Simulation summary

r2SCAN+rVV10 gives TlHg4F5 (space group P4/nmm) a net magnetic moment μ of 0.0 Bohr magnetons per atom.

DFT-PBE predicts that beryllium carbonate (space group P3_121) has a net magnetic moment μ of 0.0 Bohr magnetons per atom.

r2SCAN+rVV10 gives NaAg3S2 (space group C2/m) a net magnetic moment μ of 0.0 Bohr magnetons per atom.

r2SCAN+rVV10 gives BiScSe3 (space group P2/m) a net magnetic moment μ of 0.0 Bohr magnetons per atom.

r2SCAN+U gives CuFeF4 (space group C2/m) a net magnetic moment μ of 0.0 Bohr magnetons per atom.

DFT-r2SCAN gives Ba2Ag2FeO2Se2 (space group I4/mmm) a net magnetic moment μ of 0.0 Bohr magnetons per atom.

DFT-r2SCAN gives TlAg2BS3 (space group Pmmn) a net magnetic moment μ of 0.0 Bohr magnetons per atom.

r2SCAN+U predicts that MnPdF4 (space group Pmn2_1) has a net magnetic moment μ of 0.0 Bohr magnetons per atom.

r2SCAN+U predicts that LiFeO2 (space group I-42d) has a net magnetic moment μ of 0.0 Bohr magnetons per atom.

r2SCAN+U gives Na3MnO4 (space group Pmn2_1) (remark: the magnetic order is undecided) a net magnetic moment μ of 0.2 Bohr magnetons per atom.

DFT-r2SCAN predicts that Pu2C3-type lutetium sesquicarbide (space group I-43d) has a net magnetic moment μ of 0.0 Bohr magnetons per atom.

DFT-r2SCAN gives AgRuCl6 (space group R-3) a net magnetic moment μ of 0.0 Bohr magnetons per atom.

DFT-r2SCAN predicts that K2NaBiO4 (space group P2/c) has a net magnetic moment μ of 0.0 Bohr magnetons per atom.

DFT-PBE predicts that Li3Ge (space group C2/m) has a net magnetic moment μ of 0.0 Bohr magnetons per atom.

DFT-r2SCAN gives Th3NiPt2Al3 (space group P-62m) a net magnetic moment μ of 0.0 Bohr magnetons per atom.

r2SCAN+rVV10 predicts that MnOF2 (space group Cmc21) (remark: the magnetic order is undecided) has a net magnetic moment μ of 0.8 Bohr magnetons per atom.

r2SCAN+U+rVV10 gives RbVWBr6 (space group P3m1) a net magnetic moment μ of 0.0 Bohr magnetons per atom.

DFT-r2SCAN predicts that Ca3MoO6 (space group P2_1/c) has a net magnetic moment μ of 0.0 Bohr magnetons per atom.

DFT-PBE predicts that Gd4Mg3Ag9 (space group Pm-3m) has a net magnetic moment μ of 0.9 Bohr magnetons per atom.

r2SCAN+U gives MnCrO2(OH)2 (space group P1) a net magnetic moment μ of 0.0 Bohr magnetons per atom.

DFT-PBE gives La2Rh3Sn5 (space group Ibam) a net magnetic moment μ of 0.0 Bohr magnetons per atom.

DFT-r2SCAN predicts that Ba5Ca2Th2O11 (space group I4/mmm) has a net magnetic moment μ of 0.0 Bohr magnetons per atom.

HSEsol gives Li2MgCl4 (space group I-42m) a net magnetic moment μ of 0.0 Bohr magnetons per atom.

DFT-PBE gives PbGeO3 (space group Pm-3m) a net magnetic moment μ of 0.0 Bohr magnetons per atom.